Crystal & Case & Method & Remark & Direct non-radiative multiphonon capture cross-section for electrons at 300 K, defect initially in charge state 0 [cm²] \\
\hline
anatase (titanium dioxide) & vanadium on the titanium site, net spin 1 μB at charge 0 and 2 μB at charge -1 & DD-r²SCAN + one-dimensional multiphonon theory with HSE06 coupling & such values missed their lab check badly, and real capture can be far faster & 4e-14 \\